AlAgMg2Se4 (I-42m), +0.8% biaxial strain in the (001) plane | DFT (PBEsol) (remark: without LO-TO splitting) | highest phonon wavenumber at q = 0 (without LO–TO splitting) 346 cm⁻¹
NbPt (P4/mmm) | r2SCAN-L | calculated band-gap energy 0.00 eV; vs observed: NbPt (phase not stated): band gap = 0 eV (a metal, no gap)